formula & space group & theory & remark & photon energy at which the direct absorption coefficient reaches 1 μm⁻¹ [eV] & calculated E_onset − E_g [eV] & photon energy at which the direct absorption coefficient reaches 10 μm⁻¹ [eV] & direct-transition absorption coefficient α(589 nm) [per μm] & η_max of an ideal 0.5 μm thick solar cell (direct transitions only) [%] \\
\hline
BiMnF5 & No. 15 & r2SCAN+U shifted to the HSE06 gap & - & 4.45 & 0.27 & 6.07 & 0.00 & 0.0 \\
KMn4(PO4)3 & Pnma & r2SCAN+U shifted to the HSE06 gap & - & 5.57 & 1.15 & 6.95 & 0.00 & 0.0 \\
ordered Rb0.25K0.75Br & No. 65 & r2SCAN+rVV10 shifted to the HSE06 gap & - & 5.63 & 0.01 & 6.38 & 0.00 & 0.0 \\
SrGa2Cl8 & No. 13 & r2SCAN+rVV10 shifted to the HSE06 gap & - & 5.80 & 0.10 & 6.48 & 0.00 & 0.0 \\
VP2O7 & Fdd2 & r2SCAN+U shifted to the HSE06 gap & - & 5.44 & 1.19 & 6.53 & 0.00 & 0.0 \\
CaPbMo2O8 & No. 164 & r2SCAN shifted to the HSE06 gap + spin-orbit coupling & - & 4.35 & 0.01 & 4.78 & 0.00 & 0.0 \\
Y3BiS6 & No. 148 & r2SCAN+rVV10 shifted to the HSE06 gap & - & 3.09 & 0.22 & 3.22 & 0.00 & 3.5 \\
Pb3Si2B6O16 & P-1 & r2SCAN shifted to the HSE06 gap + spin-orbit coupling & - & 4.80 & 0.02 & 5.22 & 0.00 & 0.0 \\
KGaH3BP2O10 & No. 15 & r2SCAN shifted to the HSE06 gap & - & 7.66 & 0.53 & 8.64 & 0.00 & 0.0 \\
Mn5Si3O12 & No. 88 & r2SCAN+U shifted to the HSE06 gap & - & 2.90 & 0.11 & 3.55 & 0.00 & 5.7 \\
Cs4PuO5 & No. 79 & r2SCAN+rVV10 shifted to the HSE06 gap & - & 4.02 & 0.91 & 4.26 & 0.00 & 0.4 \\
Na2AgYF6 & No. 14 & r2SCAN shifted to the HSE06 gap & - & 5.81 & 1.01 & 7.97 & 0.00 & 0.0 \\
C6H20CuN4O6 & P-1 & r2SCAN+rVV10 shifted to the HSE06 gap & - & 4.58 & 0.55 & 6.49 & 0.00 & 0.0 \\
TlICl4 & No. 70 & r2SCAN+rVV10 shifted to the HSE06 gap & - & 3.07 & 0.37 & 3.76 & 0.00 & 3.0 \\
LiBeN & No. 14 & r2SCAN shifted to the HSE06 gap & - & 4.69 & 0.80 & 5.26 & 0.00 & 0.0 \\
C7H7N2NdO8 & No. 2 & r2SCAN+rVV10 shifted to the HSE06 gap & 4f levels left out & 4.53 & 0.11 & 5.10 & 0.00 & 0.0 \\